Simulation summary

Hf4GaS8 (F-43m), in the Ti4GaS8 lattice; r2SCAN meta-GGA; average nearest-neighbor distance ⟨d_NN⟩: 2.384 angstrom; mean distance d_avg of the 6 nearest atoms from the Hf site: 2.525 angstrom
Mn2B (I4/mcm), -1.5% biaxial strain in the (001) plane; r2SCAN+rVV10; electronic DOS in a window of about ±0.2 eV centered on the Fermi energy: 0.835 states/eV per atom
C2H12Ga2N2 (P21/c); rVV10; theoretical E_gap: 4.53 eV
In4N2AsSb (P-4m2), +1% [100] uniaxial strain; r2SCAN meta-GGA; lattice parameter c: 11.61 angstrom; ρ: 6.253 g/cc; average nearest-neighbor distance ⟨d_NN⟩: 2.361 angstrom; shortest As–X distance (X in the first shell): 2.576 angstrom; maximum first-shell bond length around arsenic: 2.578 angstrom; ⟨ε_⊥⟩: -0.407 %